At the r²SCAN level, the (111) facet of cubic W₃Ni₂CP (Fd3̄m) (NSP calculation) shows a surface formation energy of 2.5 J/m^2. At the r²SCAN level, the (112̄0) facet of trigonal CrFe₂ (P3̄m1) shows a surface formation energy of 2.7 J/m^2. According to r²SCAN, the (100) facet of cubic Zr₃Al (Pm3̄n) has a surface formation energy of 1.8 J/m^2. At the r²SCAN level, the (101̄) facet of monoclinic Sc₂Co₃Al₉ (C2/c) (NSP calculation) shows a surface formation energy of 1.9 J/m^2. At the r2SCAN+rVV10 level, the (0001) surface of Pt2Be (P-3m1) shows a surface formation energy of 1.1 J/m^2. According to r²SCAN, the (011) facet of monoclinic Sc₄Zr₂Cu₈Be₁₂Zn₃ (C2/m) has a surface formation energy of 2.0 J/m^2. At the r²SCAN level, the (001) surface of Na2CaPd2 (I4/mmm) shows a surface formation energy of 0.1 J/m^2. At the r²SCAN level, the (100) facet of monoclinic lithium ditellurite (Li₂Te₂O₅) (P2₁) shows a surface formation energy of 0.3 J/m^2. At the r²SCAN level, the (150) facet of orthorhombic Zr₆Ni₇Sn₆ (C222) shows a surface formation energy of 2.0 J/m^2. At the r²SCAN level, the (021) facet of orthorhombic ReRu₂Ir (Cmcm) shows a surface formation energy of 3.4 J/m^2. At the r²SCAN level, the (311) surface of Tb5ZrN6 (C2/m) shows a surface formation energy of 1.2 J/m^2. According to r²SCAN, the (111) facet of cubic Li₂PtAl (F4̄3m) has a surface formation energy of 0.9 J/m^2. At the r²SCAN level, the (221) surface of Mo2ReAl (Fm-3m) shows a surface formation energy of 2.5 J/m^2. At the r²SCAN level, the (0001) surface of CsC8 (P63/mmc) shows a surface formation energy of 0.2 J/m^2. At the r²SCAN level, the (011̄2) facet of rhombohedral TiW₃C₄ (R3m) shows a surface formation energy of 3.3 J/m^2. At the r²SCAN level, the (101̄0) facet of hexagonal Fe₆AlGe (P6̄m2) shows a surface formation energy of 1.7 J/m^2. According to r²SCAN, the (010) facet of triclinic Sr₁₀As₂Se₇ (P1̄) (remark: may be polar) has a surface formation energy of 0.7 J/m^2. According to r²SCAN, the (210) facet of cubic Cu₇S₄ (P4̄3m) (remark: perhaps lowered by a distortion) has a surface formation energy of 0.3 J/m^2. According to r²SCAN, the (011̄3) facet of trigonal MgAg₆Al₂ (P3̄m1) has a surface formation energy of 0.8 J/m^2. According to r2SCAN+rVV10, the (12-32) surface of Ba8Pt3Bi3 (R3) has a surface formation energy of 0.6 J/m^2. According to r²SCAN, the (111̄) facet of monoclinic Sr₂ErNbO₆ (C2/m) has a surface formation energy of 1.2 J/m^2. According to r²SCAN, the (211) facet of orthorhombic hafnium zirconate (HfZrO₄) (P2₁2₁2₁) has a surface formation energy of 1.3 J/m^2. According to r²SCAN, the (110) surface of Gd3SiO5N (Cmc21) has a surface formation energy of 1.2 J/m^2. At the r2SCAN+rVV10 level, the (014) facet of triclinic K₂PbSnIBrCl₄ (P1̄) shows a surface formation energy of 0.2 J/m^2. At the r²SCAN level, the (110) facet of monoclinic Ti₆Ru₆OsAl (C2/m) shows a surface formation energy of 3.1 J/m^2. According to r2SCAN+rVV10, the (001) facet of tetragonal Pd₄Pt₂Au₃Bi (I4/mmm) has a surface formation energy of 1.5 J/m^2. At the r²SCAN level, the (100) facet of orthorhombic MgPtCl₄ (Cmmm) (remark: perhaps lowered by a distortion) shows a surface formation energy of 0.0 J/m^2. At the r2SCAN+rVV10 level, the (211) facet of monoclinic InGaI₃ (P2₁/c) shows a surface formation energy of 0.2 J/m^2. According to r²SCAN, the (123̄2) facet of rhombohedral Na₂Ba₃Sr₃Ca₂B₆N₁₂ (R3̄m) (remark: may be polar) has a surface formation energy of 1.1 J/m^2. According to r²SCAN, the (011̄2) facet of rhombohedral AgCr₂Se₄ (R3̄m) has a surface formation energy of 0.4 J/m^2. At the r²SCAN level, the (210) facet of cubic TaFeSn (F4̄3m) shows a surface formation energy of 2.1 J/m^2. According to r²SCAN, the (001) surface of ScIn2F7 (Cm) has a surface formation energy of 0.3 J/m^2.